DFT results

hybrid DFT (HSE06) gives S on N's site next to a vacancy of Al in wurtzite AlN (P63mc) (charge 0, spin 1, about Cs symmetry, nucleus: Al with 4 N at 1.88 to 1.89 Å, 1.89 Å from the atom with the most spin, mean of 2 alike) (remark: the isotropic part lacks core polarization) a principal ²⁷Al hyperfine value (smallest in size) of -11.6 MHz, a principal ²⁷Al hyperfine value (middle in size) of -13.3 MHz and a principal ²⁷Al hyperfine value (largest in size) of -13.6 MHz.
hybrid DFT (HSE06) predicts that the V_Al-Ga_Al associate in α-Al2O3 (R-3c) (charge -2, spin 1/2, about C1 symmetry, nucleus: Al with 6 O at 1.83 to 2.00 Å, 2.0 Å from the atom with the most spin) (remark: the isotropic part lacks core polarization) has a principal ²⁷Al hyperfine value (smallest in size) of -9.60 MHz, a principal ²⁷Al hyperfine value (middle in size) of -12.4 MHz and a principal ²⁷Al hyperfine value (largest in size) of -12.6 MHz.